HSE06 predicts that pyrochlore Pu2Zr2O7 has a calculated Eg^dir of 2.47 eV.
r²SCAN predicts that rhombohedral Ba2Au15In2 [No. 166] has a reflectance at 450 nm of 49 %, a reflectance at 550 nm of 60 %, a reflectance at 633 nm of 68 % and a reflectance at 650 nm of 69 %.
r²SCAN predicts that cubic Ag3ZnIn8 [No. 221] has a ΔHf of -0.05 eV/atom.
r²SCAN gives cubic Ca3Rh4Si4 [No. 217] a plasma energy of 2.51 eV, an rms band velocity at the Fermi level of 3.46 ×10⁵ m/s and a figure of merit ρ0λ of 28.3 ×10⁻¹⁶ Ω m².
r²SCAN gives recoil-free γ-ray resonance absorption by tin-119 in orthorhombic LuCoSn [No. 62] an isomeric shift of Sn referred to CaSnO3 or SnO2 of 1.58 mm/s, a Sn quadrupole splitting of -0.54 mm/s, a main component Vzz of the EFG tensor at Sn of 6.37 ×10²¹ V/m² and an electric field gradient asymmetry η at the tin nucleus of 0.41.
r²SCAN+U gives trigonal Ba3UHf2O9 [No. 164] a VB effective density of states at 300 K of 1.6e+20 cm^-3, a ΔE to next VB (same spin) of 0.39 eV and an E_VBM − E_VBM(opposite spin) of 3.00 eV.
r²SCAN predicts that rhombohedral Mg16IrAl12 [No. 160] has an atomic volume of 19.2 A^3/atom.
r²SCAN+U predicts that trigonal AcZnPuO6 [No. 149] has a spin splitting between the valence band edges of 0.01 eV and an opposite-spin conduction band edge above the CBM of 0.24 eV.
r²SCAN predicts that tetragonal In5Al [No. 140] has a (ρλ)_max (worst transport axis) of 12.0 ×10⁻¹⁶ Ω m².
r²SCAN predicts that orthorhombic Sc6Pb5 [No. 72] has a plasma energy of 1.60 eV, an rms band velocity at the Fermi level of 1.90 ×10⁵ m/s, a figure of merit ρ0λ of 42.4 ×10⁻¹⁶ Ω m², a ħω_p,min of 1.44 eV, a largest principal value of ωp of 1.74 eV and a ρλ product along the best axis of 41.8 ×10⁻¹⁶ Ω m².
r²SCAN predicts that rhombohedral La2RhAg [No. 166] has a bare Drude plasma energy of 3.17 eV, a minimum unscreened plasma energy over polarizations of 2.97 eV, a lowest-energy plasmon of 10.64 eV, a negative of the ratio of the real to the imaginary part of the permittivity at 633 nm of 0.20, a solar absorptivity of the opaque material of 43 % and a visible transmittance T_vis at a film thickness of 10 nm of 30 %.
r²SCAN+rVV10 predicts that PuIClF [R3m] has an E above hull of 4 meV atom⁻¹, an E_coh per atom of 4.55 eV/atom, a crystal density of 6.74 g cm⁻³ and a formation energy with SOC of -2.683 eV/atom.
r²SCAN gives tetragonal Ti2Ir2PdCuAl2 [No. 115] an absorptive part of the interband relative permittivity at 3 eV of 13 and an absorptive part of the interband relative permittivity at 5 eV of 10.
r²SCAN+rVV10 gives triclinic C12H7BrCl2O3S [No. 2] a ΔHf of -0.19 eV/atom.
r²SCAN+rVV10 predicts that rhombohedral InHfSe2 [No. 160] has a (ρλ)_max (worst transport axis) of 81.0 ×10⁻¹⁶ Ω m².
r²SCAN predicts that Sc2ZrFe4Ge4 [Immm] has a Sc-3d N(EF) per eV per Sc atom of 0.51, a Zr-4d N(EF) per eV per Zr atom of 0.55, a Fe-3d N(EF) per eV per Fe atom of 0.72, a Ge-4s N(EF) per eV per Ge atom of 0.008 and a Ge-4p N(EF) per eV per Ge atom of 0.10.